formula & symmetry & case & method & remark & result \\
\hline
BeHg$_2$MgTe$_4$ & I$\bar{4}$2m, no. 121 & - & r2SCAN & doubtful & static dielectric constant 15 \\
Al$_3$As$_2$Sb & I$\bar{4}$m2, no. 119 & -4.5% biaxial strain in the (001) plane & PBEsol & - & calculated smallest direct gap 1.145 eV \\